Simulation summary

Q: What does rev-vdW-DF2 give for a 3-atom Sb cluster on bare Si(100), with buckled dimers (p(2×2)) (unreacted with the surface) (remark: the same calculation in r2SCAN+rVV10 missed its lab check)?
A: The energy of the heaped or upright form less the flat-lying form is 0.48 eV.

Task: estimate the r²SCAN+rVV10//rev-vdW-DF2 result for the reaction Mo((CH3)3CN)2(N(CH3)2)2* → Mo((CH3)3CN)(N(CH3)2)2* + (CH3)3CN* on Mo(321) precovered with 16.2 B per nm² (1.67 nm² cell) (remark: the same calculation in rev-vdW-DF2 missed its lab check on clean surfaces' barriers; an adsorbed state may be short-lived; the barrier may be far too high, as the path may not begin at the reactant's lowest pose; the surface itself rearranges; only an estimate, as no saddle converged).
Answer: activation barrier from the adsorbed reactant 0.88 eV

Task: estimate the r²SCAN ΔSCF on r²SCAN+rVV10 geometries result for a surface Hf atom (bonded to 5 O, and to N of the adsorbate; 0.8 Å below the adsorbate-free surface's top heavy atom) beside reacted SiH(NMe2)3 (split into C4H13N2Si (on Hf and O) and C2H6N (on Hf)) on clean m-HfO$_2$(001) (coverage 0.95 per nm²) (remark: its lab check passed, but had no case like this; the surface is metastable, as it has a lower form; other products may be lower; less sure for a transition metal in a compound).
Answer: core-level Hf 4f7/2 binding-energy shift (relative to the substrate's own line) -0.20 eV, initial-state part of the Hf 4f7/2 shift (relative to the substrate's own line) -0.20 eV and final-state (screening) part of the Hf 4f7/2 shift (relative to the substrate's own line) 0.00 eV

Task: estimate the ωB97M-V/SMD//B3LYP-D4 result for H$_3$O⁺-assisted Si–O bond cleavage by H$_3$PO$_4$ in the low-k organosilicate cluster model Si(CH$_3$)$_2$(OH)-OSiH$_3$ in aqueous solution (3 further explicit waters, etchant at 1 mol/L, its parts already together, direct path with no adduct) (remark: this method missed its lab check).
Answer: Gibbs energy barrier at 25 °C (largest rise from the reactants or any minimum reached first) 88.0 kJ/mol and log10 of the Eyring rate per bond in s⁻¹ (25 °C, 1 mol/L of preassociated etchant) -2.6

Task: estimate the transition-state theory on HSE06-D3(BJ)//r²SCAN+rVV10 result for the ligand transfer F* + B(CH3)3 → CH3* + BF(CH3)2, which hands CH3 to a top Hf atom (originally bonded to 6 F) on amorphous HfF4 (1.39 nm² cell) (remark: r2SCAN+rVV10 missed its lab check on barriers; a lower path may exist; one site of one small amorphous model; the products lie above the transition state).
Answer: log10 of the rate of crossing the barrier in s⁻¹ (from the gas at 1 Torr, per free site, 150 °C) -4.6, log10 of the rate of crossing the barrier in s⁻¹ (from the gas at 1 Torr, per free site, 250 °C) -3.9, log10 of the rate of crossing the barrier in s⁻¹ (from the gas at 1 Torr, per free site, 350 °C) -3.4, log10 of the rate constant of crossing the barrier in s⁻¹ (from the adsorbed state, 150 °C) 2.7, log10 of the rate constant of crossing the barrier in s⁻¹ (from the adsorbed state, 250 °C) 4.2 and log10 of the rate constant of crossing the barrier in s⁻¹ (from the adsorbed state, 350 °C) 5.3

Task: estimate the r2SCAN meta-GGA result for HfO$_2$:Gd (Pca2₁, 6.25% cation-site substitution, 1.56% of O sites vacant for charge balance) ((111) film at +2% biaxial strain, one quasi-random Hf30Gd2O63 cell, uniform polarization reversal with oxygen crossing the cation planes, through Pbcm) (remark: not checked against measurements).
Answer: switching barrier 182.0 meV per formula unit, energy of the reversed state relative to the start, with the dopants left in place -1.4 meV per formula unit and spontaneous polarization (half the charge switched along c) 72.1 μC/cm²

Task: estimate the HSE06 hybrid DFT result for the Mg$_\text{Ga}$–Zn$_\text{Ga}$ pair in wurtzite GaN (charge 0, spin 1, about Cs symmetry, nucleus: N with 2 Ga at 1.92 Å, 1 Zn at 2.08 Å and 1 Mg at 2.09 Å, with the most spin) (remark: probably depends on the cell's size).
Answer: isotropic ¹⁴N hyperfine coupling a 9.82 MHz, axial ¹⁴N hyperfine coupling b (A∥ = a + 2b) 14.6 MHz, quadrupole coupling eQVzz/h of ¹⁴N 4.28 MHz, field-gradient asymmetry η 0.47, net spin on the atom (in its Voronoi cell) 0.648 electrons and net s spin on the atom (in its PAW sphere) 0.016 electrons

Q: What does HSE06 ΔSCF on r²SCAN+rVV10 geometries give for a C atom (in C2H5; bonded to 3 H and C) of reacted AlEt3 (split into C4H10Al (on Ge) and C2H5 (on Ge)) on bare Ge(100) p(2×2) surface with tilted dimers (coverage 0.78 per nm²) (remark: not checked against measurements; other products may be lower)?
A: The core-level C 1s binding-energy shift (relative to C bonded to 3 H and C in gaseous AlEt3) is -1.12 eV.